Zr3CN2 (space group I4/mmm)
functional: optB88-vdW
DOS within ~0.2 eV of EF: 0.271 states/eV per atom

HfSiC2 (space group P3m1), biaxial ε∥ = -1.6%, (0001) plane
functional: SevenNet-l3i5+D3(BJ) (machine-learned potential)
volume: 13 Å3/atom

NbC (space group P-6m2)
functional: r2SCAN
ρλ perpendicular to the c-axis: 6.633 10⁻¹⁶ Ω m²
bulk resistivity × MFP, c direction: 8.881 10⁻¹⁶ Ω m²

LaAlO3 (space group P-6m2)
functional: r2SCAN
remark: doubtful: it includes the strain energy of another functional's geometry
formation energy: -2.9 eV/atom
measured: La2Al2O6 (R-3c): formation enthalpy -3588 kJ/mol (298 K)

Ga2AlSbAs2 (space group I-4m2)
functional: rSCAN
harmonic mean of the directional hole effective masses: 0.132 m_e

antiperovskite Sr3NSb (space group Pm-3m), at 3 GPa
functional: PBEsol
cell parameter a: 5.042 Å
crystal density: 5.165 g/cm³
average nearest-neighbor distance ⟨dNN⟩: 2.730 Å
distance from strontium to the closest atom in its first coordination shell: 2.521 Å
longest Sr bond length in the first coordination shell: 2.521 Å
change in cell volume: -5.120 %
measured: Sr3NSb (cubic antiperovskite, Pm-3m) at ambient pressure: a = 5.173 Å

ordered Ga0.5Al0.5Sb (space group P-4m2), biaxial ε∥ = +2.4%, (001) plane
functional: PBEsol
aggregate shear-wave velocity VS: 2.473 km s⁻¹
Debye temperature from elastic constants: 264.4 K

CsBr2F (space group P4/mmm)
functional: WC
volume: 33 Å3/atom

Ru3OsAl8 (space group Immm)
functional: PBEsol
bulk elastic modulus: 185 GPa

ordered HgTe0.25S0.75 (space group P-43m)
functional: r2SCAN
formation energy: -0.2 eV/atom

Hf2CN (space group P-6m2)
functional: PBE
remark: doubtful: it includes the strain energy of another functional's geometry
formation energy: -1.2 eV/atom

wurtzite GeC (space group P6_3mc)
functional: WC
theoretical band gap Eg: 2.3 eV